Relaxed structures from a DFT study of the reaction TiCl4 → TiCl3* + Cl* (dissociative adsorption) on bare anatase TiO2(101)

They can include metastable forms, forms that only their symmetry keeps from distorting, and reference structures, such as a clean host or a free molecule. Many lattices were held, and may come from another functional. Learned potentials proposed many of the starting structures, and made any amorphous part.

A slab (4 Cl, 96 O and 49 Ti atoms), relaxed in r2SCAN+rVV10 with the first 36 atoms held:
149
Lattice="11.3252 0 0 0 10.2475 0 0 0 30" pbc="T T F"
O 3.773 1.525 6
O 7.548 1.525 6
O 11.323 1.525 6
O 1.885 6.649 6
O 5.661 6.649 6
O 9.436 6.649 6
O 1.886 3.627 6.66
O 5.661 3.627 6.66
O 9.436 3.627 6.66
O 3.773 8.751 6.66
O 7.548 8.751 6.66
O 11.323 8.751 6.66
Ti 3.774 3.12 6.878
Ti 7.549 3.12 6.878
Ti 11.324 3.12 6.878
Ti 1.886 8.243 6.878
Ti 5.661 8.243 6.878
Ti 9.436 8.243 6.878
Ti 3.773 0.345 7.408
Ti 7.548 0.345 7.408
Ti 11.323 0.345 7.408
O 3.773 5.083 7.402
O 7.548 5.083 7.402
O 11.323 5.083 7.402
Ti 1.885 5.469 7.408
Ti 5.66 5.469 7.408
Ti 9.435 5.469 7.408
O 1.886 10.207 7.402
O 5.661 10.207 7.402
O 9.436 10.207 7.402
O 3.773 2.171 8.378
O 7.549 2.171 8.378
O 11.324 2.171 8.378
O 1.886 7.295 8.378
O 5.661 7.295 8.378
O 9.436 7.295 8.378
O 5.661 5.044 9.449
O 9.436 5.044 9.449
O 1.886 5.042 9.453
O 3.774 10.161 9.46
O 7.548 10.163 9.453
O 11.324 10.161 9.459
Ti 3.777 1.662 10.321
Ti 7.549 1.67 10.322
Ti 11.32 1.662 10.321
Ti 1.886 6.796 10.304
Ti 5.661 6.8 10.319
Ti 9.437 6.8 10.319
O 1.886 2.067 10.37
O 5.661 2.069 10.371
O 9.436 2.069 10.371
O 0.001 7.198 10.373
O 3.771 7.198 10.373
O 7.549 7.201 10.369
O -0.001 3.565 10.935
O 3.773 3.565 10.935
O 7.549 3.566 10.941
Ti 1.886 3.931 10.997
Ti 5.659 3.952 10.987
Ti 9.438 3.952 10.988
O 1.886 8.689 10.954
O 5.66 8.691 10.954
O 9.438 8.691 10.954
Ti 0.001 9.074 11.013
Ti 3.771 9.074 11.014
Ti 7.549 9.078 10.998
O 7.549 0.614 11.844
O 1.887 5.736 11.839
O 5.66 5.741 11.838
O 9.438 5.741 11.838
O 0.002 0.614 11.852
O 3.77 0.613 11.852
O 1.886 3.527 12.964
O 5.647 3.544 12.951
O 9.45 3.544 12.951
O 0.003 8.659 12.986
O 3.77 8.658 12.988
O 7.548 8.665 12.97
Ti 1.886 5.348 13.749
Ti 3.78 0.192 13.824
Ti 7.548 0.203 13.816
Ti 11.317 0.193 13.823
Ti 5.662 5.339 13.802
Ti 9.436 5.339 13.802
O 7.549 5.729 13.848
O 1.886 0.591 13.875
O 5.659 0.587 13.864
O 9.438 0.587 13.864
O 0.002 5.726 13.86
O 3.77 5.726 13.861
O 7.549 2.09 14.403
O 3.774 2.079 14.457
O 11.323 2.079 14.457
Ti 1.886 2.449 14.512
Ti 5.662 2.49 14.476
Ti 9.435 2.49 14.477
O 1.886 7.199 14.478
O 5.661 7.208 14.454
O 9.437 7.209 14.452
Ti -0.001 7.603 14.536
Ti 3.773 7.603 14.539
Ti 7.549 7.612 14.5
O 1.885 4.259 15.311
O 5.674 4.251 15.329
O 9.426 4.251 15.33
O 0.008 9.374 15.369
O 3.764 9.374 15.37
O 7.549 9.377 15.357
O 5.698 2.018 16.418
O 9.399 2.018 16.419
O 7.55 7.139 16.447
O 1.884 2.05 16.506
O 3.808 7.148 16.488
O 11.287 7.148 16.485
Ti 1.887 3.965 17.204
O 3.782 4.276 17.307
O 11.316 4.272 17.314
Ti 5.66 3.862 17.367
Ti 9.436 3.861 17.369
O 7.549 4.25 17.357
Ti 3.796 8.972 17.411
Ti 7.548 8.964 17.411
Ti 11.3 8.973 17.41
O 1.886 9.431 17.432
O 5.663 9.357 17.402
O 9.434 9.357 17.402
Ti 5.673 1.088 17.927
Ti 9.423 1.087 17.927
Ti 7.549 6.191 17.949
Ti 1.886 1.025 18.037
O 1.885 5.737 18.044
Ti 3.79 6.197 18.029
Ti 11.307 6.198 18.023
O 3.794 0.606 18.109
O 11.302 0.607 18.108
O 7.548 0.564 18.166
O 5.676 5.688 18.167
O 9.422 5.686 18.17
O 5.648 2.693 18.783
O 9.446 2.692 18.784
O 1.897 2.897 18.818
O 0.005 7.829 18.837
O 3.768 7.83 18.839
O 7.549 7.8 18.816
Cl 0.134 4.703 20.544
Cl 3.645 4.733 20.52
Cl 1.879 0.852 20.559
Ti 1.898 3.313 20.643
Cl 1.941 3.019 22.841

A slab (4 Cl, 96 O and 49 Ti atoms), relaxed in r2SCAN+rVV10 with the first 36 atoms held:
149
Lattice="11.3252 0 0 0 10.2475 0 0 0 30" pbc="T T F"
O 3.773 1.525 6
O 7.548 1.525 6
O 11.323 1.525 6
O 1.885 6.649 6
O 5.661 6.649 6
O 9.436 6.649 6
O 1.886 3.627 6.66
O 5.661 3.627 6.66
O 9.436 3.627 6.66
O 3.773 8.751 6.66
O 7.548 8.751 6.66
O 11.323 8.751 6.66
Ti 3.774 3.12 6.878
Ti 7.549 3.12 6.878
Ti 11.324 3.12 6.878
Ti 1.886 8.243 6.878
Ti 5.661 8.243 6.878
Ti 9.436 8.243 6.878
Ti 3.773 0.345 7.408
Ti 7.548 0.345 7.408
Ti 11.323 0.345 7.408
O 3.773 5.083 7.402
O 7.548 5.083 7.402
O 11.323 5.083 7.402
Ti 1.885 5.469 7.408
Ti 5.66 5.469 7.408
Ti 9.435 5.469 7.408
O 1.886 10.207 7.402
O 5.661 10.207 7.402
O 9.436 10.207 7.402
O 3.773 2.171 8.378
O 7.549 2.171 8.378
O 11.324 2.171 8.378
O 1.886 7.295 8.378
O 5.661 7.295 8.378
O 9.436 7.295 8.378
O 5.66 5.044 9.45
O 9.438 5.044 9.45
O 7.548 10.165 9.45
O 1.886 5.039 9.455
O 3.774 10.163 9.463
O 11.323 10.163 9.463
Ti 3.776 1.66 10.32
Ti 7.549 1.675 10.32
Ti 11.321 1.66 10.319
Ti 1.886 6.794 10.298
Ti 5.66 6.802 10.317
Ti 9.437 6.802 10.318
O 1.886 2.067 10.369
O 5.66 2.071 10.373
O 9.438 2.071 10.372
O 0.002 7.198 10.374
O 3.77 7.198 10.374
O 7.549 7.202 10.367
O 0 3.565 10.94
O 3.772 3.565 10.94
O 7.549 3.567 10.944
Ti 1.886 3.926 11.006
Ti 5.658 3.953 10.99
Ti 9.44 3.953 10.99
O 1.886 8.687 10.955
O 5.659 8.692 10.952
O 9.438 8.692 10.952
Ti 0.002 9.071 11.024
Ti 3.77 9.071 11.024
Ti 7.549 9.079 10.993
O 7.549 0.616 11.838
O 1.886 5.732 11.835
O 5.659 5.746 11.838
O 9.438 5.746 11.837
O 0.012 0.618 11.856
O 3.76 0.618 11.856
O 1.886 3.526 12.989
O 5.642 3.551 12.952
O 9.455 3.551 12.952
O 3.774 8.665 12.989
O 7.548 8.67 12.963
O 11.324 8.665 12.989
Ti 1.886 5.348 13.732
Ti 3.781 0.196 13.817
Ti 7.548 0.218 13.809
Ti 11.316 0.196 13.817
Ti 5.659 5.351 13.799
Ti 9.438 5.351 13.799
O 7.549 5.747 13.839
O 1.886 0.6 13.905
O 5.656 0.603 13.855
O 9.441 0.603 13.855
O 0.002 5.727 13.859
O 3.77 5.727 13.859
O 7.549 2.101 14.395
O 1.886 7.214 14.43
O 0.001 2.083 14.483
O 3.771 2.083 14.483
Ti 5.66 2.496 14.478
Ti 9.437 2.496 14.477
O 5.654 7.212 14.472
O 9.443 7.212 14.472
Ti 7.549 7.623 14.492
Ti 1.886 2.447 14.565
Ti 0.007 7.598 14.556
Ti 3.764 7.598 14.556
O 1.886 4.297 15.331
O 5.672 4.267 15.326
O 9.425 4.267 15.326
O 7.548 9.399 15.342
O 3.779 9.375 15.362
O 11.318 9.375 15.362
O 5.716 2.049 16.419
O 9.381 2.049 16.418
O 7.548 7.176 16.43
O 0.079 7.143 16.5
O 3.693 7.143 16.501
O 1.886 2.115 16.589
Ti 1.886 3.892 17.165
O 0.012 4.314 17.328
O 3.76 4.314 17.328
Ti 5.649 3.893 17.351
Ti 9.448 3.893 17.351
O 7.548 4.276 17.382
Ti 3.803 9.008 17.381
Ti 7.549 8.998 17.4
Ti 11.294 9.009 17.38
O 5.669 9.387 17.369
O 9.428 9.387 17.369
O 1.886 9.474 17.408
Ti 5.675 1.121 17.932
Ti 9.421 1.121 17.932
Ti 7.548 6.226 17.923
O 3.813 0.637 18.082
O 11.284 0.637 18.082
O 5.668 5.747 18.093
O 9.428 5.748 18.092
Ti 3.802 6.23 18.091
Ti 11.295 6.23 18.09
O 7.548 0.588 18.179
Ti 1.886 0.939 18.247
O 1.886 5.595 18.429
O 5.63 2.734 18.774
O 9.467 2.734 18.774
O 7.549 7.825 18.803
O 3.793 7.896 18.825
O 11.304 7.896 18.825
O 1.886 2.951 18.987
Ti 1.885 4.269 20.176
Cl 1.885 0.276 20.38
Cl 3.918 5.257 20.521
Cl 11.175 5.255 20.519
Cl 1.884 3.22 22.094

A slab (4 Cl, 96 O and 49 Ti atoms), relaxed in r2SCAN+rVV10 with the first 36 atoms held:
149
Lattice="11.3252 0 0 0 10.2475 0 0 0 30" pbc="T T F"
O 3.773 1.525 6
O 7.548 1.525 6
O 11.323 1.525 6
O 1.885 6.649 6
O 5.661 6.649 6
O 9.436 6.649 6
O 1.886 3.627 6.66
O 5.661 3.627 6.66
O 9.436 3.627 6.66
O 3.773 8.751 6.66
O 7.548 8.751 6.66
O 11.323 8.751 6.66
Ti 3.774 3.12 6.878
Ti 7.549 3.12 6.878
Ti 11.324 3.12 6.878
Ti 1.886 8.243 6.878
Ti 5.661 8.243 6.878
Ti 9.436 8.243 6.878
Ti 3.773 0.345 7.408
Ti 7.548 0.345 7.408
Ti 11.323 0.345 7.408
O 3.773 5.083 7.402
O 7.548 5.083 7.402
O 11.323 5.083 7.402
Ti 1.885 5.469 7.408
Ti 5.66 5.469 7.408
Ti 9.435 5.469 7.408
O 1.886 10.207 7.402
O 5.661 10.207 7.402
O 9.436 10.207 7.402
O 3.773 2.171 8.378
O 7.549 2.171 8.378
O 11.324 2.171 8.378
O 1.886 7.295 8.378
O 5.661 7.295 8.378
O 9.436 7.295 8.378
O 5.661 5.043 9.448
O 9.436 5.043 9.448
O 1.886 5.041 9.451
O 3.773 10.159 9.459
O 7.549 10.162 9.453
O 11.324 10.159 9.459
Ti 3.777 1.66 10.322
Ti 7.549 1.667 10.322
Ti 11.321 1.659 10.321
Ti 1.888 6.797 10.304
Ti 5.661 6.798 10.319
Ti 9.438 6.798 10.319
O 1.886 2.064 10.37
O 5.661 2.067 10.37
O 9.437 2.066 10.372
O 0.001 7.196 10.372
O 3.771 7.196 10.372
O 7.549 7.199 10.368
O -0.001 3.563 10.932
O 3.774 3.563 10.933
O 7.549 3.564 10.938
Ti 1.886 3.93 10.992
Ti 5.66 3.95 10.986
Ti 9.438 3.949 10.986
O 1.886 8.686 10.955
O 5.659 8.689 10.954
O 9.438 8.689 10.954
Ti -0.001 9.072 11.014
Ti 3.771 9.074 11.013
Ti 7.547 9.075 10.998
O 7.549 0.611 11.843
O 1.886 5.733 11.837
O 5.659 5.738 11.837
O 9.438 5.738 11.837
O 0.003 0.61 11.852
O 3.77 0.61 11.851
O 5.649 3.539 12.948
O 9.449 3.538 12.948
O 1.886 3.521 12.961
O 0.003 8.653 12.986
O 3.771 8.653 12.987
O 7.55 8.659 12.968
Ti 1.887 5.343 13.747
Ti 3.779 0.184 13.825
Ti 7.547 0.198 13.816
Ti 11.317 0.185 13.825
Ti 5.665 5.333 13.8
Ti 9.438 5.332 13.8
O 7.55 5.723 13.846
O 1.887 0.582 13.876
O 5.659 0.58 13.864
O 9.439 0.581 13.863
O 0.002 5.719 13.86
O 3.771 5.719 13.859
O 7.549 2.084 14.401
O 0 2.073 14.453
O 3.774 2.074 14.452
Ti 1.884 2.445 14.506
Ti 5.659 2.483 14.473
Ti 9.433 2.482 14.473
O 1.887 7.192 14.476
O 5.661 7.202 14.452
O 9.438 7.202 14.451
Ti 3.773 7.595 14.536
Ti 7.549 7.607 14.499
Ti 11.323 7.596 14.537
O 5.672 4.243 15.326
O 9.424 4.244 15.326
O 1.886 4.251 15.308
O 0.008 9.367 15.37
O 3.764 9.367 15.371
O 7.55 9.37 15.356
O 5.697 2.01 16.415
O 9.404 2.01 16.415
O 7.55 7.131 16.444
O 1.887 2.04 16.505
O 3.81 7.139 16.485
O 11.29 7.14 16.486
Ti 1.89 3.956 17.201
O 3.782 4.265 17.307
O 11.316 4.267 17.305
Ti 5.663 3.852 17.365
Ti 9.44 3.852 17.365
O 7.549 4.24 17.352
Ti 3.795 8.964 17.411
Ti 7.549 8.955 17.41
Ti 11.303 8.963 17.413
O 5.663 9.349 17.403
O 9.435 9.349 17.403
O 1.886 9.42 17.434
Ti 5.674 1.079 17.924
Ti 9.425 1.079 17.923
Ti 7.549 6.181 17.946
Ti 1.886 1.02 18.035
O 1.888 5.728 18.041
Ti 3.791 6.188 18.024
Ti 11.309 6.186 18.024
O 3.794 0.598 18.109
O 11.304 0.598 18.11
O 7.549 0.558 18.161
O 5.676 5.677 18.165
O 9.422 5.677 18.166
O 5.65 2.683 18.78
O 9.45 2.683 18.78
O 1.883 2.889 18.816
O 0.005 7.819 18.838
O 3.768 7.819 18.838
O 7.549 7.79 18.814
Cl 0.13 4.712 20.524
Cl 3.645 4.703 20.532
Cl 1.891 0.851 20.566
Ti 1.885 3.305 20.644
Cl 1.871 3.025 22.844

A slab (4 Cl, 96 O and 49 Ti atoms), relaxed in r2SCAN+rVV10 with the first 36 atoms held:
149
Lattice="11.3252 0 0 0 10.2475 0 0 0 30" pbc="T T F"
O 3.773 1.525 6
O 7.548 1.525 6
O 11.323 1.525 6
O 1.885 6.649 6
O 5.661 6.649 6
O 9.436 6.649 6
O 1.886 3.627 6.66
O 5.661 3.627 6.66
O 9.436 3.627 6.66
O 3.773 8.751 6.66
O 7.548 8.751 6.66
O 11.323 8.751 6.66
Ti 3.774 3.12 6.878
Ti 7.549 3.12 6.878
Ti 11.324 3.12 6.878
Ti 1.886 8.243 6.878
Ti 5.661 8.243 6.878
Ti 9.436 8.243 6.878
Ti 3.773 0.345 7.408
Ti 7.548 0.345 7.408
Ti 11.323 0.345 7.408
O 3.773 5.083 7.402
O 7.548 5.083 7.402
O 11.323 5.083 7.402
Ti 1.885 5.469 7.408
Ti 5.66 5.469 7.408
Ti 9.435 5.469 7.408
O 1.886 10.207 7.402
O 5.661 10.207 7.402
O 9.436 10.207 7.402
O 3.773 2.171 8.378
O 7.549 2.171 8.378
O 11.324 2.171 8.378
O 1.886 7.295 8.378
O 5.661 7.295 8.378
O 9.436 7.295 8.378
O 5.66 5.041 9.449
O 9.438 5.04 9.449
O 7.548 10.163 9.45
O 1.885 5.038 9.457
O 0 10.164 9.452
O 3.774 10.161 9.46
Ti 3.776 1.656 10.32
Ti 7.549 1.669 10.32
Ti 11.322 1.668 10.32
Ti 1.89 6.791 10.308
Ti 5.661 6.795 10.319
Ti 9.438 6.795 10.32
O 1.887 2.067 10.372
O 5.66 2.067 10.371
O 9.437 2.07 10.37
O 0.002 7.192 10.373
O 3.772 7.192 10.375
O 7.549 7.195 10.368
O 0 3.563 10.945
O 3.772 3.563 10.939
O 7.548 3.564 10.942
O 1.887 8.686 10.944
O 5.659 8.688 10.948
O 9.438 8.689 10.944
Ti 1.889 3.933 11.004
Ti 5.658 3.948 10.989
Ti 9.436 3.951 10.99
Ti 0.001 9.073 10.994
Ti 3.771 9.069 11.019
Ti 7.547 9.073 10.992
O 0.004 0.613 11.845
O 7.552 0.61 11.84
O 1.894 5.731 11.846
O 5.66 5.736 11.84
O 9.436 5.736 11.838
O 3.766 0.61 11.852
O 5.644 3.534 12.949
O 1.89 3.521 12.984
O 9.443 3.537 12.958
O 3.771 8.649 12.986
O 0.007 8.66 12.958
O 7.545 8.658 12.959
Ti 3.777 0.176 13.819
Ti 7.547 0.197 13.809
Ti 11.316 0.199 13.81
Ti 1.893 5.329 13.765
Ti 5.667 5.326 13.802
Ti 9.438 5.325 13.807
O 0.005 5.714 13.846
O 1.886 0.586 13.882
O 5.657 0.58 13.857
O 9.438 0.584 13.861
O 3.772 5.704 13.878
O 7.551 5.71 13.855
O 7.549 2.082 14.401
O 5.663 7.196 14.448
O 9.437 7.206 14.417
O 3.771 2.07 14.472
O 11.321 2.07 14.457
Ti 1.886 2.443 14.535
Ti 5.657 2.476 14.475
Ti 9.431 2.482 14.485
O 1.889 7.193 14.459
Ti 0.001 7.596 14.481
Ti 7.551 7.605 14.489
Ti 3.775 7.584 14.554
O 5.682 4.236 15.327
O 9.454 4.246 15.345
O 1.869 4.252 15.346
O 0.002 9.36 15.343
O 7.549 9.363 15.345
O 3.772 9.362 15.363
O 5.713 2.003 16.413
O 9.386 2.008 16.427
O 7.568 7.122 16.435
O 11.274 7.131 16.422
O 1.858 2.041 16.525
O 3.796 7.131 16.493
Ti 1.911 3.924 17.243
O 3.785 4.278 17.292
Ti 9.441 3.832 17.394
Ti 5.662 3.855 17.355
O 0.007 4.209 17.411
O 7.555 4.227 17.37
Ti 3.809 8.943 17.393
Ti 7.543 8.943 17.401
Ti 11.289 8.97 17.368
O 5.67 9.337 17.38
O 9.427 9.342 17.38
O 1.888 9.405 17.392
Ti 5.672 1.075 17.923
Ti 9.412 1.064 17.929
Ti 7.556 6.173 17.938
Ti 11.31 6.195 17.931
Ti 1.887 0.962 18.031
O 1.866 5.721 18.035
O 3.804 0.578 18.086
O 11.294 0.586 18.067
O 5.683 5.686 18.137
Ti 3.786 6.18 18.077
O 7.543 0.543 18.168
O 9.438 5.667 18.166
O 5.617 2.685 18.77
O 9.437 2.659 18.802
O 0.005 7.804 18.782
O 3.776 7.832 18.839
O 7.552 7.781 18.806
O 2.107 2.818 18.867
Cl 3.585 4.99 20.43
Cl 1.807 0.529 20.461
Ti 2.56 2.87 20.651
Cl 4.29 2.096 21.786
Cl 0.884 3.52 21.881

A slab (4 Cl, 96 O and 49 Ti atoms), relaxed in r2SCAN+rVV10 with the first 36 atoms held:
149
Lattice="11.3252 0 0 0 10.2475 0 0 0 30" pbc="T T F"
O 3.773 1.525 6
O 7.548 1.525 6
O 11.323 1.525 6
O 1.885 6.649 6
O 5.661 6.649 6
O 9.436 6.649 6
O 1.886 3.627 6.66
O 5.661 3.627 6.66
O 9.436 3.627 6.66
O 3.773 8.751 6.66
O 7.548 8.751 6.66
O 11.323 8.751 6.66
Ti 3.774 3.12 6.878
Ti 7.549 3.12 6.878
Ti 11.324 3.12 6.878
Ti 1.886 8.243 6.878
Ti 5.661 8.243 6.878
Ti 9.436 8.243 6.878
Ti 3.773 0.345 7.408
Ti 7.548 0.345 7.408
Ti 11.323 0.345 7.408
O 3.773 5.083 7.402
O 7.548 5.083 7.402
O 11.323 5.083 7.402
Ti 1.885 5.469 7.408
Ti 5.66 5.469 7.408
Ti 9.435 5.469 7.408
O 1.886 10.207 7.402
O 5.661 10.207 7.402
O 9.436 10.207 7.402
O 3.773 2.171 8.378
O 7.549 2.171 8.378
O 11.324 2.171 8.378
O 1.886 7.295 8.378
O 5.661 7.295 8.378
O 9.436 7.295 8.378
O 1.888 5.043 9.449
O 5.66 5.044 9.449
O 9.436 5.044 9.446
O -0.001 10.158 9.46
O 3.773 10.161 9.455
O 7.549 10.158 9.46
Ti 0.005 1.653 10.318
Ti 3.774 1.668 10.323
Ti 7.543 1.653 10.318
Ti 1.888 6.796 10.319
Ti 5.66 6.796 10.319
Ti 9.437 6.81 10.302
O 1.886 2.066 10.371
O 5.662 2.065 10.371
O 9.437 2.064 10.368
O 3.774 7.198 10.373
O 7.55 7.197 10.371
O 11.322 7.197 10.372
O -0.001 3.564 10.929
O 3.774 3.564 10.936
O 7.549 3.564 10.929
Ti 1.884 3.949 10.988
Ti 5.664 3.948 10.989
Ti 9.436 3.93 10.97
O 1.885 8.688 10.957
O 5.661 8.688 10.957
O 9.436 8.687 10.956
Ti 0 9.069 11.025
Ti 3.773 9.079 11.003
Ti 7.545 9.068 11.026
O 0 0.608 11.85
O 3.774 0.613 11.845
O 7.549 0.609 11.85
O 1.881 5.737 11.84
O 5.666 5.737 11.841
O 9.436 5.741 11.835
O 9.436 3.538 12.938
O 1.884 3.538 12.952
O 5.665 3.538 12.952
O 7.554 8.649 12.994
O 11.32 8.65 12.994
O 3.774 8.662 12.974
Ti 9.438 5.377 13.731
Ti 0.013 0.172 13.817
Ti 3.773 0.198 13.823
Ti 7.533 0.174 13.817
Ti 1.888 5.33 13.802
Ti 5.662 5.33 13.802
O 1.887 0.581 13.862
O 5.661 0.581 13.862
O 9.437 0.578 13.86
O 3.774 5.72 13.856
O 7.553 5.721 13.869
O 11.32 5.722 13.869
O 3.774 2.081 14.427
O 7.549 2.077 14.426
O 11.324 2.078 14.425
Ti 9.435 2.441 14.429
Ti 1.881 2.483 14.482
Ti 5.661 2.483 14.481
O 1.888 7.203 14.451
O 5.66 7.202 14.452
O 9.437 7.195 14.49
Ti 3.773 7.606 14.505
Ti 0.007 7.592 14.581
Ti 7.54 7.593 14.58
O 1.888 4.241 15.331
O 5.659 4.241 15.331
O 9.436 4.245 15.299
O 0.005 9.378 15.372
O 3.774 9.373 15.363
O 7.542 9.378 15.371
O 1.886 2.003 16.429
O 5.662 2.003 16.429
O 9.438 2.025 16.43
O 3.773 7.141 16.447
O 0.053 7.147 16.509
O 7.496 7.148 16.507
Ti 9.436 3.987 17.15
O 3.773 4.242 17.349
O 7.551 4.238 17.336
O 11.321 4.239 17.337
Ti 1.886 3.854 17.372
Ti 5.662 3.854 17.371
Ti 0.03 8.943 17.411
Ti 7.517 8.944 17.409
Ti 3.773 8.972 17.416
O 1.885 9.364 17.421
O 5.662 9.364 17.422
O 9.436 9.399 17.363
Ti 9.437 0.998 17.867
Ti 1.883 1.088 17.95
Ti 5.664 1.088 17.949
O 9.436 5.744 17.919
Ti 3.773 6.189 17.947
O 7.564 0.594 18.149
O 1.9 5.686 18.149
O 5.647 5.686 18.148
Ti 0.014 6.177 18.11
Ti 7.533 6.178 18.108
O 3.774 0.576 18.154
O 11.308 0.594 18.151
O 1.889 2.695 18.791
O 5.657 2.695 18.79
O 9.436 2.751 18.847
O 3.774 7.799 18.814
O 7.563 7.842 18.851
O 11.31 7.842 18.853
Cl 7.817 5.137 20.431
Cl 11.054 5.135 20.43
Ti 9.432 3.316 20.541
Cl 7.811 2.109 21.461
Cl 11.047 2.112 21.474

A slab (4 Cl, 96 O and 49 Ti atoms), relaxed in r2SCAN+rVV10 with the first 36 atoms held:
149
Lattice="11.3252 0 0 0 10.2475 0 0 0 30" pbc="T T F"
O 3.773 1.525 6
O 7.548 1.525 6
O 11.323 1.525 6
O 1.886 6.649 6
O 5.661 6.649 6
O 9.436 6.649 6
O 1.886 3.627 6.66
O 5.661 3.627 6.66
O 9.436 3.627 6.66
O 3.773 8.751 6.66
O 7.548 8.751 6.66
O 11.323 8.751 6.66
Ti 3.774 3.12 6.878
Ti 7.549 3.12 6.878
Ti 11.324 3.12 6.878
Ti 1.886 8.243 6.878
Ti 5.661 8.243 6.878
Ti 9.436 8.243 6.878
Ti 3.773 0.345 7.408
Ti 7.548 0.345 7.408
Ti 11.323 0.345 7.408
O 3.773 5.083 7.402
O 7.548 5.083 7.402
O 11.324 5.083 7.402
Ti 1.885 5.469 7.408
Ti 5.66 5.469 7.408
Ti 9.435 5.469 7.408
O 1.886 10.207 7.402
O 5.661 10.207 7.402
O 9.436 10.207 7.402
O 3.774 2.171 8.378
O 7.549 2.171 8.378
O 11.324 2.171 8.378
O 1.886 7.295 8.378
O 5.661 7.295 8.378
O 9.436 7.295 8.378
O 5.66 5.041 9.449
O 9.437 5.041 9.448
O 7.55 10.163 9.45
O 1.888 5.038 9.457
O 3.773 10.164 9.452
O 11.323 10.161 9.46
Ti 3.777 1.671 10.32
Ti 7.549 1.67 10.32
Ti 11.323 1.657 10.319
Ti 1.886 6.791 10.308
Ti 5.662 6.797 10.32
Ti 9.438 6.797 10.319
O 1.886 2.069 10.369
O 5.662 2.071 10.367
O 9.438 2.068 10.37
O 0.001 7.194 10.372
O 3.77 7.194 10.37
O 7.549 7.197 10.366
O 0.001 3.564 10.939
O 3.773 3.563 10.947
O 7.55 3.565 10.943
O 1.885 8.687 10.945
O 5.66 8.689 10.945
O 9.438 8.688 10.949
Ti 1.883 3.934 11.003
Ti 9.44 3.949 10.988
Ti 5.662 3.953 10.99
Ti 0 9.07 11.017
Ti 3.77 9.075 10.992
Ti 7.548 9.075 10.991
O 3.769 0.615 11.844
O 7.547 0.611 11.839
O 1.879 5.732 11.845
O 5.662 5.737 11.838
O 9.438 5.738 11.839
O 0.007 0.611 11.851
O 9.453 3.535 12.949
O 1.883 3.522 12.983
O 5.655 3.539 12.959
O 0.002 8.651 12.985
O 3.767 8.661 12.959
O 7.554 8.659 12.959
Ti 3.781 0.2 13.809
Ti 7.548 0.199 13.809
Ti 11.319 0.179 13.818
Ti 1.882 5.331 13.764
Ti 5.663 5.327 13.808
Ti 9.435 5.328 13.801
O 3.769 5.717 13.843
O 1.887 0.589 13.88
O 5.66 0.585 13.859
O 9.441 0.584 13.854
O 0.001 5.707 13.874
O 7.547 5.713 13.851
O 7.548 2.084 14.402
O 5.662 7.207 14.42
O 9.436 7.198 14.449
O 0.002 2.071 14.474
O 3.778 2.072 14.459
Ti 1.883 2.444 14.535
Ti 5.662 2.486 14.486
Ti 9.435 2.476 14.474
O 1.885 7.195 14.461
Ti 3.771 7.597 14.48
Ti 7.548 7.607 14.489
Ti 11.323 7.588 14.552
O 5.642 4.248 15.345
O 9.415 4.24 15.327
O 1.904 4.255 15.345
O 3.769 9.363 15.343
O 7.551 9.366 15.345
O 11.324 9.365 15.361
O 5.714 2.011 16.429
O 9.385 2.005 16.412
O 3.824 7.133 16.423
O 7.53 7.124 16.437
O 1.915 2.044 16.524
O 11.304 7.134 16.492
Ti 1.866 3.926 17.241
O 11.312 4.283 17.288
Ti 5.659 3.834 17.397
Ti 9.438 3.86 17.354
O 3.765 4.211 17.411
O 7.542 4.23 17.37
Ti 7.554 8.945 17.402
Ti 11.287 8.945 17.394
Ti 3.807 8.973 17.366
O 5.67 9.345 17.378
O 9.426 9.34 17.38
O 1.884 9.408 17.39
Ti 5.687 1.066 17.93
Ti 9.425 1.078 17.922
Ti 3.789 6.199 17.933
Ti 7.542 6.176 17.941
Ti 1.884 0.963 18.03
O 1.907 5.724 18.038
O 3.803 0.588 18.067
O 11.292 0.581 18.084
O 9.414 5.689 18.136
Ti 11.314 6.181 18.073
O 7.555 0.544 18.172
O 5.659 5.669 18.17
O 5.66 2.661 18.804
O 9.482 2.689 18.769
O 3.766 7.809 18.783
O 7.546 7.784 18.808
O 11.322 7.835 18.838
O 1.661 2.822 18.865
Cl 0.173 4.993 20.426
Cl 1.954 0.532 20.458
Ti 1.205 2.878 20.646
Cl 10.8 2.104 21.782
Cl 2.892 3.532 21.86
